| compound | symmetry | case | functional | result |
|---|---|---|---|---|
| Rb3CrF7 | P4/mbm, #127 | (100) face, top layer Rb, then F | r2SCAN+U | outer atoms move out from slab middle (Rb) -0.14 Å |
| NaCl-type YTe | - | (100) face, top layer YTe, then YTe | r2SCAN+rVV10 | outer atoms move out from slab middle (Y) -0.19 Å; outer atoms move out from slab middle (Te) 0.51 Å |
| Zr2Fe3Ge | P63/mmc, #194 | (10-10) face, top layer a half layer of Ge, then 2 Fe | r²SCAN | outer atoms move out from slab middle (Ge) -0.16 Å |
| CoCl2·H2O | Pna21 | (010) surface, ending in H over O | r2SCAN+U+rVV10 | outer atoms move out from slab middle (H) -0.36 Å |
| La10S19 | P42/n, #86 | (101) face, top layer S (out of LaS), then a half layer of S, La (out of LaS) and LaS | r²SCAN | outer atoms move out from slab middle (S) -0.09 Å |
| chalcopyrite-type CuPN2 | - | (102) face, top layer N, then Cu2P2N2 | r²SCAN | outer atoms move out from slab middle (N) 0.27 Å |
| B2 CoGa | Pm-3m | (110) surface, ending in CoGa over CoGa | r²SCAN | outer atoms move out from slab middle (Co) -0.02 Å; outer atoms move out from slab middle (Ga) 0.09 Å |
| hexagonal perovskite Ba3MgSb2O9 | - | (0001) face, top layer a half layer of Mg, then BaO3 | r²SCAN | outer atoms move out from slab middle (Mg) -0.53 Å |
| As2SeS2 | P21/c, #14 | (110) face, top layer a half layer of S, then As, a half layer of S, As, S, As, a half layer of S and Se | r2SCAN+rVV10 | outer atoms move out from slab middle (S) -0.07 Å |
| BiNiO3 | P-1 | (-112) surface, ending in half a plane of O over half a plane of O, 2 O and O | r2SCAN+U | outer atoms move out from slab middle (O) -0.24 Å |
| ZnBeO2 | I-42d, #122 | (102) face, top layer O, then Zn2Be2O2 | r²SCAN | outer atoms move out from slab middle (O) -0.04 Å |
| Rb2LiVCl6 | C2/m, #12 | (010) face, top layer 2 Cl, then Rb2LiVCl2 | r2SCAN+U | outer atoms move out from slab middle (Cl) -0.14 Å |
| Ni2CoSe4 | C2/m, #12 | (20-1) face, top layer Se, then Ni | r²SCAN | outer atoms move out from slab middle (Se) 0.00 Å |
| BaGa4O7 | P63/m, #176 | (10-11) face, top layer O, then O and Ga | r²SCAN | outer atoms move out from slab middle (O) 0.05 Å |
| Fe2AlO4 spinel | - | (110) face, top layer a half layer of FeO2, then FeAlO2 | r²SCAN | outer atoms move out from slab middle (Fe) -0.42 Å |
| SrMg2N2 | P-3m1 | (0001) surface, ending in Mg over N | r²SCAN | outer atoms move out from slab middle (Mg) 0.00 Å |
| NbC | P63/mmc | (0001) surface, ending in half a plane of Nb over C, Nb, C, Nb and C | r²SCAN | outer atoms move out from slab middle (Nb) -0.30 Å |
| SrAu3In3 | Pmmn | (121) surface, ending in In over 2 Au | r²SCAN | outer atoms move out from slab middle (In) 0.14 Å |
| cubic Laves phase EuRh2 | - | (100) face, top layer a half layer of Eu, then 2 Rh | r²SCAN | outer atoms move out from slab middle (Eu) -0.08 Å |
| BaCa2Sb2 | P-3m1 | (0001) surface, ending in Ca over Sb | r2SCAN+rVV10 | outer atoms move out from slab middle (Ca) -0.06 Å |
| cubic SrZrO3 | Pm-3m | (110) surface, ending in half a plane of O over SrZrO | r²SCAN | outer atoms move out from slab middle (O) -0.63 Å |
| Rb4Zr6CCl18 | C2/m, #12 | (001) face, top layer Rb2Cl6, then 3 Zr | r2SCAN+rVV10 | outer atoms move out from slab middle (Rb) -0.11 Å |
| ZrCuSi2 | P4/nmm, #129 | (100) face, top layer ZrCuSi2, then ZrCuSi2 | r²SCAN | outer atoms move out from slab middle (Zr) -0.08 Å; outer atoms move out from slab middle (Cu) -0.07 Å |
| Mg2Au | Pnma, #62 | (100) face, top layer Mg, then Mg and Au | r²SCAN | outer atoms move out from slab middle (Mg) -0.28 Å |